{"compound": "CaTiVCoCu", "space_group": "P4/nmm", "method": "DFT-r2SCAN", "volumetric mass density [g/cm³]": 5.09, "energy relative to competing phases [meV/atom]": 239, "cohesive energy Ec [eV atom⁻¹]": 3.98, "Fermi-level density of states [per eV per atom]": 0.48}
{"compound": "CsLaFe12O20", "space_group": "F23", "method": "r2SCAN+U", "volumetric mass density [g/cm³]": 4.03, "energy relative to competing phases [meV/atom]": 157}
{"compound": "ScAlTiO5", "space_group": "Pnnm", "method": "DFT-r2SCAN", "volumetric mass density [g/cm³]": 3.15, "energy relative to competing phases [meV/atom]": 100, "cohesive energy Ec [eV atom⁻¹]": 6.70}
{"compound": "AuScO", "space_group": "P-1", "method": "DFT-r2SCAN", "volumetric mass density [g/cm³]": 9.68, "energy relative to competing phases [meV/atom]": 103, "cohesive energy Ec [eV atom⁻¹]": 5.78, "Fermi-level density of states [per eV per atom]": 0.18}
{"compound": "delafossite-type CuTaN2", "system": "nonmagnetic calculation", "method": "DFT-r2SCAN", "volumetric mass density [g/cm³]": 9.15, "cohesive energy Ec [eV atom⁻¹]": 6.06}
{"compound": "NbCuSiSb", "space_group": "Cmcm", "method": "DFT-r2SCAN", "volumetric mass density [g/cm³]": 7.66, "energy relative to competing phases [meV/atom]": 62, "cohesive energy Ec [eV atom⁻¹]": 4.72, "Fermi-level density of states [per eV per atom]": 0.21}
{"compound": "Y3ScP4", "space_group": "R-3m", "method": "DFT-r2SCAN", "volumetric mass density [g/cm³]": 4.13, "energy relative to competing phases [meV/atom]": 18, "cohesive energy Ec [eV atom⁻¹]": 5.55, "Fermi-level density of states [per eV per atom]": 0.08}
{"compound": "MoS", "space_group": "Cm", "method": "r2SCAN+rVV10", "volumetric mass density [g/cm³]": 6.23, "energy relative to competing phases [meV/atom]": 49, "cohesive energy Ec [eV atom⁻¹]": 5.23, "Fermi-level density of states [per eV per atom]": 0.17}